Simulation summary

HSE06 on r2SCAN geometries predicts that Ag_i in Si-rich a-SiN:H with 13 at.% H (charge +1, mean over cells) (remark: not checked against measurements; the glass is a bond-switching model; a lower path may be missing) has an Em (10 Å, from lowest-energy site) of 1.95 eV. HSE06 on r2SCAN geometries predicts that Ni interstitial in a-ZrO2 (charge +2, mean over cells) (remark: not checked against measurements; a learned potential made the glass; a lower path may be missing) has an Em (10 Å, from lowest-energy site) of 3.09 eV. r2SCAN gives an interstitial Au atom in amorphous hydrogenated silicon carbonitride, a-SiCN:H, containing 39 at.% H (charge 0, mean over cells) (remark: not checked against measurements; the glass is a bond-switching model; a lower path may be missing; charge or spin leaves the guest in some cells) an Em (10 Å, from lowest-energy site) of 1.44 eV. r2SCAN+rVV10 on r2SCAN geometries predicts that K interstitial in a-HfAl2O5 (charge +1, mean over cells) (remark: not checked against measurements; a learned potential made the glass; the glass settles at the lowest site, which raises the barrier; a lower path may be missing) has an Em (10 Å, from lowest-energy site) of 3.57 eV. r2SCAN predicts that an extra Ga atom in amorphous HfO2 (charge +3, mean over cells) (remark: not checked against measurements; a learned potential made the glass; may be too low, as a lower state was found; a lower path may be missing; a saddle is unconfirmed) has an Em (10 Å, from lowest-energy site) of 3.72 eV. PBEsol on r2SCAN geometries gives an extra Fe atom in hydrogenated amorphous silicon nitride (SiN:H) with 20% H (charge 0, mean over cells) (remark: not checked against measurements; the glass is a bond-switching model; an electronic state is unsure; the glass settles at the lowest site, which raises the barrier; a lower path may be missing; the guest binds to a flaw of the glass in some cells) an Em (10 Å, from lowest-energy site) of 2.51 eV. HSE06 on r2SCAN geometries gives an extra Ni atom in hydrogenated amorphous silicon, with 10% H (charge 0, mean over cells) (remark: not checked against measurements; a learned potential made the glass; a saddle is unconfirmed) an Em (10 Å, from lowest-energy site) of 1.16 eV. DD-PBE0 on r2SCAN geometries gives Co interstitial in a-Na2Si2O5 (charge +2, mean over cells) (remark: not checked against measurements; a learned potential made the glass; a lower path may be missing) an Em (10 Å, from lowest-energy site) of 2.02 eV. PBEsol on r2SCAN geometries gives Rh interstitial in a-MgAl2O4 (charge 0, mean over cells) (remark: not checked against measurements; a learned potential made the glass; a lower path may be missing) an Em (10 Å, from lowest-energy site) of 2.14 eV. DD-PBE0 on r2SCAN geometries predicts that Ni interstitial in a-Al3O3N (charge +1, mean over cells) (remark: not checked against measurements; a learned potential made the glass; a lower path may be missing; the glass settles at the lowest site, which raises the barrier) has an Em (10 Å, from lowest-energy site) of 2.07 eV. HSE06 on r2SCAN geometries predicts that Ir interstitial in a-Na2Si2O5 (charge 0, mean over cells) (remark: not checked against measurements; a learned potential made the glass) has an Em (10 Å, from lowest-energy site) of 2.55 eV. r2SCAN gives an extra Ti atom in organosilicate glass (SiCOH) with two methyl groups to three Si (charge +1, mean over cells) (remark: not checked against measurements; the glass is a bond-switching model; an electronic state is unsure; a lower path may be missing) an Em (10 Å, from lowest-energy site) of 2.50 eV. HSE06 on r2SCAN geometries predicts that an interstitial Y atom in amorphous hydrogenated silicon carbonitride, a-SiCN:H, containing 21 at.% H (charge +1, mean over cells) (remark: not checked against measurements; the glass is a bond-switching model; the guest binds to a flaw of the glass in some cells; the glass settles at the lowest site, which raises the barrier; a lower path may be missing) has an Em (10 Å, from lowest-energy site) of 3.73 eV. r2SCAN predicts that Ta interstitial in a-In2O3 (charge +5, mean over cells) (remark: not checked against measurements; a learned potential made the glass; a saddle is unconfirmed; a lower path may be missing) has an Em (10 Å, from lowest-energy site) of 7.57 eV. DD-PBE0 on r2SCAN geometries predicts that an isolated Ir atom dissolved in borosilicate glass (B/Si = 4/15) (charge 0, mean over cells) (remark: not checked against measurements; the glass is a bond-switching model) has an Em (10 Å, from lowest-energy site) of 1.97 eV. r2SCAN predicts that an extra Na atom in amorphous Sc2O3 (charge +1, mean over cells) (remark: not checked against measurements; a learned potential made the glass; a lower path may be missing) has an Em (10 Å, from lowest-energy site) of 1.95 eV. PBEsol on r2SCAN geometries predicts that Co interstitial in a-Ta2O5 (charge +2, mean over cells) (remark: not checked against measurements; a learned potential made the glass) has an Em (10 Å, from lowest-energy site) of 1.34 eV. r2SCAN+rVV10 on r2SCAN geometries predicts that Pt interstitial in a-InGaZnO4 (charge +2, mean over cells) (remark: not checked against measurements; a learned potential made the glass) has an Em (10 Å, from lowest-energy site) of 3.26 eV. HSE06 on r2SCAN geometries predicts that an extra Co atom in amorphous SiO2 of ordinary density, built by bond switching (charge 0, mean over cells) (remark: not checked against measurements; the glass is a bond-switching model; an electronic state is unsure) has an Em (10 Å, from lowest-energy site) of 1.11 eV. PBEsol on r2SCAN geometries gives an additional Be atom in F-doped silica glass (SiOF) with 7% F (charge 0, mean over cells) (remark: not checked against measurements; the glass is a bond-switching model; charge or spin leaves the guest in some cells; a lower path may be missing) an Em (10 Å, from lowest-energy site) of 3.31 eV. PBEsol on r2SCAN geometries predicts that an extra Ni atom in amorphous InGaZnO4 (charge +2, mean over cells) (remark: not checked against measurements; a learned potential made the glass) has an Em (10 Å, from lowest-energy site) of 1.94 eV. HSE06 on r2SCAN geometries gives an extra W atom in organosilicate glass (SiCOH) with two methyl groups to three Si (charge 0, mean over cells) (remark: not checked against measurements; the glass is a bond-switching model; an electronic state is unsure; a saddle is unconfirmed; a lower path may be missing; charge or spin leaves the guest in some cells) an Em (10 Å, from lowest-energy site) of 5.61 eV. DD-PBE0 on r2SCAN geometries predicts that an extra Ag atom in fluorosilicate glass (SiOF) with 7% F (charge +1, mean over cells) (remark: not checked against measurements; the glass is a bond-switching model) has an Em (10 Å, from lowest-energy site) of 0.53 eV. r2SCAN+rVV10 on r2SCAN geometries predicts that Rh interstitial in a-Ge2As3Se5 (charge 0, mean over cells) (remark: not checked against measurements; a learned potential made the glass; charge or spin leaves the guest in some cells; the guest binds to a flaw of the glass in some cells; the glass settles at the lowest site, which raises the barrier) has an Em (10 Å, from lowest-energy site) of 1.62 eV.